{"formula": "La3YSc2Se3S3", "sg": "Cm, monoclinic", "xc": "DFT (PBEsol)", "lowest optical phonon frequency at Γ (imaginary shown as negative) [cm-1]": 90.53}
{"formula": "SrZrAu2", "sg": "P4/mmm, tetragonal", "xc": "DFT (PBEsol)", "lowest optical phonon frequency at Γ (imaginary shown as negative) [cm-1]": 64.14}
{"formula": "Ca3Al2O6", "sg": "I4/mmm, tetragonal", "case": "external pressure of 6 GPa", "xc": "r2SCAN meta-GGA", "lowest optical phonon frequency at Γ (imaginary shown as negative) [cm-1]": 136.6, "⟨ε∞⟩": 3.386, "direction-averaged n(0)": 1.840, "birefringence n∥ − n⊥ relative to the optic axis": 0.033, "experiment": "Ca3Al2O6 (cubic, Pa-3) at ambient pressure: refractive index = 1.71 (at 589 nm, light microscopy)"}
{"formula": "NiSn4", "sg": "I4/mmm", "case": "+2.4% biaxial strain in the (001) plane, other dimensions held", "xc": "HSE06 hybrid DFT", "lowest optical phonon frequency at Γ (imaginary shown as negative) [cm-1]": 11.01}
{"formula": "Pb5Se4Te", "sg": "R3m, rhombohedral", "case": "at the lattice parameters of Hg5Se4Te", "xc": "DFT (PBEsol)", "lowest optical phonon frequency at Γ (imaginary shown as negative) [cm-1]": -45.00}
{"formula": "LaAu2Al", "sg": "R-3m, rhombohedral", "xc": "HSE12s", "lowest optical phonon frequency at Γ (imaginary shown as negative) [cm-1]": 79.44}
{"formula": "Sr3La2O6", "sg": "I4/mmm, tetragonal", "xc": "r2SCAN meta-GGA", "lowest optical phonon frequency at Γ (imaginary shown as negative) [cm-1]": -141.7, "⟨ε∞⟩": 3.771, "direction-averaged n(0)": 1.942, "birefringence n∥ − n⊥ relative to the optic axis": 0.010}
{"formula": "Zn7S3SeTe3", "sg": "R3m", "xc": "DFT (PBEsol)", "lowest optical phonon frequency at Γ (imaginary shown as negative) [cm-1]": 26.18}
{"formula": "HfPtNiGa", "sg": "F-43m, cubic", "xc": "PET-OMat-S (machine-learned potential)", "lowest optical phonon frequency at Γ (imaginary shown as negative) [cm-1]": 51.44}
{"formula": "IrCu2", "sg": "P-3m1", "xc": "PET-MAD-S 1.6 (machine-learned potential)", "lowest optical phonon frequency at Γ (imaginary shown as negative) [cm-1]": 86.04}
{"formula": "HgSe", "sg": "Pnma, orthorhombic", "xc": "PET-OMAD-S+D3(BJ) (machine-learned potential)", "remark": "doubtful: it relaxed to a cell whose proportions differ from the given one's by over 8%", "lowest optical phonon frequency at Γ (imaginary shown as negative) [cm-1]": 21.57}
{"formula": "Ti2TaAl3", "sg": "Cmmm, orthorhombic", "xc": "PET-OMat-S (machine-learned potential)", "lowest optical phonon frequency at Γ (imaginary shown as negative) [cm-1]": 176.5}
{"formula": "SrGa2O4", "sg": "P2_1, monoclinic", "xc": "MACE-MPA-0 (machine-learned potential)", "lowest optical phonon frequency at Γ (imaginary shown as negative) [cm-1]": 58.62}
{"formula": "Ba3Ti2Se6", "sg": "I4/mmm, tetragonal", "xc": "DFT (PBEsol)", "lowest optical phonon frequency at Γ (imaginary shown as negative) [cm-1]": 36.72}
{"formula": "NiF3", "sg": "Pm-3m, cubic", "xc": "r2SCAN meta-GGA", "lowest optical phonon frequency at Γ (imaginary shown as negative) [cm-1]": 136.5}
{"formula": "Ba2Mg2SiGe", "sg": "Pmc2_1, orthorhombic", "xc": "DFT (PBEsol)", "lowest optical phonon frequency at Γ (imaginary shown as negative) [cm-1]": 58.06}